compound & symmetry & system & method & remark & result & observed \\
\hline
FePtNi2 & P3m1 & - & MACE-MPA-0 (machine-learned potential) & - & shear modulus (Hill average) 72.40 GPa; Young's modulus (Hill average) 193.2 GPa; elastic constant C11 310.3 GPa; elastic constant C12 166.2 GPa; elastic constant C13 118.7 GPa; elastic constant C33 324.8 GPa & - \\
ZnMg$_{6}$O$_{7}$ & C2/m, no. 12 & - & rigid-ion Morse (force field) & - & shear modulus (Hill average) 102.4 GPa; Young's modulus (Hill average) 256.2 GPa; Poisson's ratio (Hill average) 0.251; longitudinal speed of sound in a polycrystal 8.713 km/s; transverse speed of sound in a polycrystal 5.027 km/s; elastic Debye temperature 785.7 K & - \\
CrTiN2 & P4/mmm & - & PET-OMat-S (machine-learned potential) & - & shear modulus (Hill average) 132.7 GPa; Young's modulus (Hill average) 329.8 GPa; elastic constant C11 371.3 GPa; elastic constant C12 169.0 GPa; elastic constant C13 90.84 GPa; elastic constant C33 480.1 GPa & - \\
Hf5Nb2N7 & C2/m & - & PET-OMAD-S (machine-learned potential) & - & shear modulus (Hill average) 145.0 GPa; Young's modulus (Hill average) 365.9 GPa; Poisson's ratio (Hill average) 0.262; longitudinal speed of sound in a polycrystal 5.992 km/s; transverse speed of sound in a polycrystal 3.405 km/s; elastic Debye temperature 504.4 K & - \\
Co4 Pt1 Ru1 Si6 & I$\bar{4}$2m & - & PET-OMat-S (machine-learned potential) & - & shear modulus (Hill average) 35.02 GPa; Young's modulus (Hill average) 98.64 GPa; elastic constant C11 238.9 GPa; elastic constant C12 137.5 GPa; elastic constant C13 162.9 GPa; elastic constant C33 210.7 GPa & - \\
SnBaTe$_{2}$ & R$\bar{3}$m, no. 166 & - & revPBE & - & shear modulus (Hill average) 17.85 GPa; Young's modulus (Hill average) 44.94 GPa; elastic constant C11 51.76 GPa; elastic constant C12 13.75 GPa; elastic constant C13 25.04 GPa & - \\
CoCu & P-6m2 & - & MEAM (force field) & - & shear modulus (Hill average) 64.95 GPa; Young's modulus (Hill average) 173.7 GPa; highest zone-centre vibration of the computed cell 260.5 cm⁻¹; energy relative to the P63/mmc order -56.07 meV/atom & - \\
ZnHgCdTe$_{3}$ & Imm2, no. 44 & - & PBEsol & - & shear modulus (Hill average) 16.45 GPa; Young's modulus (Hill average) 43.92 GPa; Poisson's ratio (Hill average) 0.335; longitudinal speed of sound in a polycrystal 3.181 km/s; transverse speed of sound in a polycrystal 1.585 km/s & - \\
In4GaScN6 & Cm & - & PET-MAD-S 1.6 (machine-learned potential) & - & shear modulus (Hill average) 58.87 GPa; Young's modulus (Hill average) 155.3 GPa; Poisson's ratio (Hill average) 0.319; longitudinal speed of sound in a polycrystal 5.964 km/s; transverse speed of sound in a polycrystal 3.076 km/s; elastic Debye temperature 419.2 K & - \\
ScInNAs & P3m1, no. 156 & - & LDA & - & shear modulus (Hill average) 27.00 GPa; Young's modulus (Hill average) 73.55 GPa; elastic constant C11 136.7 GPa; elastic constant C12 75.71 GPa; elastic constant C13 59.59 GPa; elastic constant C33 138.2 GPa & - \\
Sn2Ge5Si5 & P1 & - & GFN1-xTB (tight binding) & - & shear modulus (Hill average) 33.34 GPa; Young's modulus (Hill average) 86.45 GPa; Poisson's ratio (Hill average) 0.296; Vickers hardness (empirical estimate) 5.035 GPa; longitudinal speed of sound in a polycrystal 5.230 km/s; transverse speed of sound in a polycrystal 2.813 km/s & - \\
SnPdCe & F$\bar{4}$3m, no. 216 & - & LDA & - & shear modulus (Hill average) 35.77 GPa; Young's modulus (Hill average) 95.93 GPa; elastic constant C11 167.8 GPa; elastic constant C12 67.11 GPa; elastic constant C44 28.38 GPa & - \\
Cu2GaAlO4 & P-3m1 & - & MACE-MPA-0 (machine-learned potential) & - & shear modulus (Hill average) 64.24 GPa; Young's modulus (Hill average) 168.8 GPa; elastic constant C11 232.9 GPa; elastic constant C12 79.48 GPa; elastic constant C13 86.84 GPa; elastic constant C33 445.0 GPa & - \\
AlScO$_{3}$ & R3m, no. 160 & - & MACE-MPA-0 (machine-learned potential) & - & shear modulus (Hill average) 96.54 GPa; Young's modulus (Hill average) 248.1 GPa; elastic constant C11 314.4 GPa; elastic constant C12 141.0 GPa; elastic constant C13 136.4 GPa; elastic constant C33 279.8 GPa & AlScO3 (perovskite, Pnma): shear modulus = 140 GPa (isotropic aggregate) \\
Fe3PtPd4 & P4/mmm & - & MACE-MPA-0 (machine-learned potential) & - & shear modulus (Hill average) 74.27 GPa; Young's modulus (Hill average) 196.0 GPa; elastic constant C11 297.4 GPa; elastic constant C12 94.17 GPa; elastic constant C13 149.8 GPa; elastic constant C33 248.3 GPa & - \\
HgLi$_{6}$Cl$_{8}$ & Fm$\bar{3}$m, no. 225 & - & PBE & - & shear modulus (Hill average) 14.84 GPa; Young's modulus (Hill average) 37.47 GPa; elastic constant C11 39.44 GPa; elastic constant C12 19.77 GPa; elastic constant C44 19.54 GPa & - \\
Zn$_{3}$HgS$_{2}$Te$_{2}$ & P3m1, no. 156 & - & Stillinger-Weber (force field) & - & shear modulus (Hill average) 28.71 GPa; Young's modulus (Hill average) 77.39 GPa; elastic constant C11 140.7 GPa; elastic constant C12 76.61 GPa; elastic constant C13 57.53 GPa; elastic constant C33 110.3 GPa & - \\
ordered GaP$_{0.8}$As$_{0.2}$ & R3m, no. 160 & - & GFN1-xTB (tight binding) & - & shear modulus (Hill average) 37.36 GPa; Young's modulus (Hill average) 94.38 GPa; elastic constant C11 122.3 GPa; elastic constant C12 42.39 GPa; elastic constant C13 34.50 GPa; elastic constant C33 130.6 GPa & - \\
Mg$_{2}$AsI & R3m, no. 160 & - & PET-OMat-S (machine-learned potential) & - & shear modulus (Hill average) 7.85 GPa; Young's modulus (Hill average) 20.58 GPa; elastic constant C11 54.15 GPa; elastic constant C12 28.08 GPa; elastic constant C13 6.27 GPa; elastic constant C33 15.50 GPa & - \\
ordered AlP$_{0.5}$Sb$_{0.5}$ & R3m, no. 160 & at 2 GPa & PBEsol & - & shear modulus (Hill average) 35.22 GPa; Young's modulus (Hill average) 91.17 GPa; elastic constant C11 126.7 GPa; elastic constant C12 48.69 GPa; elastic constant C13 43.13 GPa & - \\
ordered InSb$_{0.2}$As$_{0.8}$ & Cm, no. 8 & - & SevenNet-l3i5 (machine-learned potential) & - & shear modulus (Hill average) 18.94 GPa; Young's modulus (Hill average) 49.80 GPa & - \\
IrCo3GeSi3 & R3 & - & SevenNet-0 (machine-learned potential) & - & shear modulus (Hill average) 60.46 GPa; Young's modulus (Hill average) 163.4 GPa; elastic constant C11 258.5 GPa; elastic constant C12 142.1 GPa; elastic constant C13 140.7 GPa; elastic constant C33 284.8 GPa & - \\
CsW2S6 & Fd-3m & - & PET-MAD-S 1.6 (machine-learned potential) & - & shear modulus (Hill average) 43.15 GPa; Young's modulus (Hill average) 108.9 GPa; elastic constant C11 126.3 GPa; elastic constant C12 51.47 GPa; elastic constant C44 47.46 GPa & - \\
face-centered cubic Ir & - & - & GFN1-xTB (tight binding) & - & shear modulus (Hill average) 112.3 GPa; Young's modulus (Hill average) 286.8 GPa; elastic constant C11 356.7 GPa; elastic constant C12 143.1 GPa; elastic constant C44 116.1 GPa; Poisson's ratio (Hill average) 0.277 & shear modulus = 214 GPa, Young's modulus = 528 GPa (fcc, 293 K), C11 = 609 GPa, C12 = 249 GPa (fcc), C44 = 256 GPa (fcc, 298 K), Poisson's ratio = 0.262 (A1 (fcc)) \\
SnSSe & P3m1, no. 156 & on the lattice of GeSSe & PET-OMat-S+D3(BJ) (machine-learned potential) & - & shear modulus (Hill average) 23.50 GPa; Young's modulus (Hill average) 62.40 GPa; elastic constant C11 166.2 GPa; elastic constant C12 59.06 GPa; elastic constant C13 29.02 GPa; elastic constant C33 58.92 GPa & - \\
MgGeN$_{2}$ & P3m1, no. 156 & on the lattice of MgSiN2 & LDA & - & shear modulus (Hill average) 81.61 GPa; Young's modulus (Hill average) 216.6 GPa; elastic constant C11 350.1 GPa; elastic constant C12 158.4 GPa; elastic constant C13 116.0 GPa & - \\
FeCu2PtNi4 & P4mm & - & MACE-MPA-0 (machine-learned potential) & - & shear modulus (Hill average) 76.04 GPa; Young's modulus (Hill average) 201.1 GPa; elastic constant C11 241.8 GPa; elastic constant C12 168.4 GPa; elastic constant C13 155.7 GPa; elastic constant C33 256.4 GPa & - \\
PbSn & Fm$\bar{3}$m, no. 225 & - & PET-OMAD-S (machine-learned potential) & - & shear modulus (Hill average) 15.08 GPa; Young's modulus (Hill average) 40.89 GPa; elastic constant C11 109.1 GPa; elastic constant C12 16.18 GPa; elastic constant C44 5.39 GPa; Poisson's ratio (Hill average) 0.355 & - \\
AuPd$_{6}$Fe & P4/mmm, no. 123 & - & MACE-MPA-0 (machine-learned potential) & - & shear modulus (Hill average) 56.39 GPa; Young's modulus (Hill average) 151.0 GPa; elastic constant C11 198.0 GPa; elastic constant C12 140.8 GPa; elastic constant C13 133.4 GPa; elastic constant C33 197.5 GPa & - \\
ordered InSb$_{0.75}$P$_{0.25}$ & P$\bar{4}$3m, no. 215 & - & PBE & - & shear modulus (Hill average) 20.84 GPa; Young's modulus (Hill average) 53.42 GPa; elastic constant C11 59.83 GPa; elastic constant C12 31.24 GPa; elastic constant C44 26.83 GPa & - \\
CoNiCuAl & F-43m & - & MACE-MPA-0 (machine-learned potential) & not the ground state & shear modulus (Hill average) 40.32 GPa; Young's modulus (Hill average) 111.8 GPa; elastic constant C11 169.0 GPa; elastic constant C12 162.7 GPa; elastic constant C44 119.5 GPa; Poisson's ratio (Hill average) 0.387 & - \\
ordered RuGe$_{0.2}$Si$_{0.8}$ & R$\bar{3}$m, no. 166 & - & SevenNet-l3i5 (machine-learned potential) & - & shear modulus (Hill average) 56.49 GPa; Young's modulus (Hill average) 158.2 GPa; elastic constant C11 337.7 GPa; elastic constant C12 224.8 GPa; elastic constant C13 228.6 GPa; elastic constant C33 338.3 GPa & - \\